Calculated properties

Formula, Case, Theory, Remark, Maximum potential energy along the trajectory relative to the perfect crystal [eV]
hafnium oxide, "oxygen recoil atom, monoclinic baddeleyite structure, axes a < b < c, β = 99°, bonded to 3 Hf, 192-atom cell at 0 K, kicked about 3° off [100], 34° from pointing at a bonded neighbour, on a line that passes 1.1 Å from the O atom 2.8 Å ahead, one trajectory after a recoil of 27.1 eV", PBEsol on r2SCAN geometries, not checked against measurements, 17.73